Calculated properties

Calculations on Mg4ZnS5 (I4/m) with r2SCAN+D3(BJ) yield a low-frequency dielectric constant of 24.3.
With SevenNet-l3i5 (machine-learned potential), we obtain for W2Nb2Ge3Si5 (P4mm) (remark: without LO-TO splitting) a highest optical phonon frequency at Γ of 433 cm⁻¹.